First-principles data

ωB97M-V//ωB97X-D3(BJ) run on gas-phase dissociation RhCp(CO)(PH3) → RhCp(PH3) + CO (remark: not checked against measurements; a ground state's spin is unsure) finished: dissociation energy at 0 K = 2.20 eV
ωB97M-V//ωB97X-D3(BJ) run on the gas-phase dissociative ionization e⁻ + GeCpMe3 → GeMe3 + Cp⁺ + 2 e⁻ (remark: not checked against measurements) finished: thermochemical reaction threshold ΔE(0 K) = 11.08 eV
DFT (PBEsol) run on polar orthorhombic (Pca2_1) Hf0.5Zr0.5O2, Ga on 3.12% of cation sites, Sc on 3.12% of cation sites, compensating O vacancies on 1.56% of O sites, at zero stress, one Hf15Zr15GaScO63 SQS realization, spatially uniform switching, roles of polar and spacer layers exchanged (remark: the same calculation in r2SCAN+rVV10 missed its lab check; another path to the same state is lower; real films switch at far lower fields) finished: ideal coercive field from the steepest point of the switching energy profile, forward = 16.6 MV/cm, ideal coercive field from the steepest point of the switching energy profile, backward = 13.0 MV/cm
r2SCAN + a Boltzmann size-effect model run on LiBi in P4/mmm, No. 123, (110) surface orientation, [001] transport direction, no grain boundaries, purely diffuse surface scattering (remark: not checked against measurements; its bulk resistivity comes from a calculation that missed its lab check) finished: line resistivity at 295 K (5 nm CD, aspect ratio 1) = 50.7 micro-ohm cm, line resistivity at 295 K (10 nm CD, aspect ratio 1) = 35.7 micro-ohm cm, line resistivity at 295 K (20 nm CD, aspect ratio 1) = 28.4 micro-ohm cm
DFT (PBEsol) run on anatase polymorph of TiO2 with 1 O-site vacancy and substitution of 2 Ti by La per 16 formula units, most stable configuration found, fully relaxed cell, P1 symmetry, ideal anatase axes with a ≤ b (remark: not checked against measurements; the anatase cell is partly reconstructed; an anion lies between two sites, so this means little; functionals give different space groups; includes local shifts around the defects) finished: site-averaged Ti polar displacement δa = 0.005 angstrom, site-averaged Ti polar displacement δb = 0.017 angstrom, c component of the average Ti polar displacement = 0.035 angstrom
DD-RSH-CAM run on B4C in Cm, No. 8, fluorine in an interstitial position (remark: a lower state may be missing; this method missed its lab check) finished: (1+/1-) CTL above the VBM = 2.98 eV, (1+/1-) CTL below the CBM = 1.04 eV
r2SCAN+rVV10 + harmonic transition-state theory on rescaled r2SCAN geometries and vibrations run on CuAl2 in I4/mcm, No. 140, migration of the iodine interstitial, kick-out path with I replacing lattice Al, fastest axis [001], I2 pressure of 1 bar, dilute limit, compound formation neglected (remark: not checked against measurements; the small cell strains the interstitial, raising its energy; the small cell strains the saddle, raising its energy; the whole cell distorts at a saddle, so it may depend much on the cell's size; one saddle of the network is mostly a move of host atoms, with an assumed prefactor) finished: log₁₀[Φ/(atoms m⁻¹ s⁻¹)] at 100 °C = -52.1, log₁₀[Φ/(atoms m⁻¹ s⁻¹)] at 400 °C = -21.2, log₁₀[Φ/(atoms m⁻¹ s⁻¹)] at 800 °C = -6.8
r2SCAN+rVV10 run on unsupported 7-cation-layer (010) slab cleaved from ferroelectric o-ZrO2 (Pca21), c as the polar axis, unpassivated (remark: not checked against measurements) finished: E_surf (mean of both faces) = 2.14 J/m^2, excess energy over the monoclinic bulk crystal (space group P21/c) = 546.1 meV per cation, parent bulk phase energy with the monoclinic (P21/c) bulk set to zero = 34.8 meV per cation, vacuum-level difference ΔE_vac between the two sides (absolute value) = 0.14 eV
transition-state theory on ωB97M-V//r2SCAN+rVV10 run on amorphous SiO2 with 4.1 OH per nm², tetrakis(dimethylamido)zirconium adsorbed on a full inhibitor layer of bis(dimethylamino)dimethylsilane (bound by SiMe2(NMe2)2 + H* → SiC4H12N* + C2H7N; 2.1 per nm²), less one molecule per cell,, 1.45 nm² cell, gas at 10 Pa (remark: not checked against measurements; one patch of a glass that a learned potential made; the reference layer relaxed to a lower form; the slab has a lower form; with estimated vibrations) finished: log10(equilibrium coverage) of the molecularly adsorbed species at 250 °C, as a fraction of sites and with reactions neglected = -7.3
r2SCAN on HSE06 geometries run on ordered Hf0.5Zr0.5O2 in Pc, No. 7, titanium at the hafnium position, polar orthorhombic phase, Hf and Zr in alternate (001) planes, charge +1, spin 1/2, about C1 symmetry, nucleus: O with 2 Hf at 2.02 to 2.20 Å and 1 Zr at 2.15 Å, 5.08 Å from the atom with the most spin (remark: a lower, rearranged state exists; in a test radical the isotropic part was over 25% off the all-electron value) finished: isotropic part of the ¹⁷O hyperfine tensor = -4.09 MHz, anisotropic ¹⁷O hyperfine coupling constant b (A∥ = a + 2b) = -3.92 MHz
r2SCAN + Landauer transport run on antiphase boundary on (1 1 1) with displacement vector 1/2[1 -1 0] in L12 Al3Sc (remark: this method missed its lab check on pure metals' clean boundaries) finished: area-specific resistance = 1.16 fΩ m², mean reflection coefficient for electrons = 38.8 %, ballistic Landauer conductance per unit area = 0.3335 ×10¹⁵ S/m²
rev-vdW-DF2 with HSE06 band edges run on GaSb, zinc in an interstitial position, chemical potentials referenced to the elemental phases (remark: an unsure finite-size correction; a lower state may be missing; not checked against measurements) finished: defect formation energy at mid-gap = 1.71 eV, defect charge state q (EF at midgap) = 0.00 e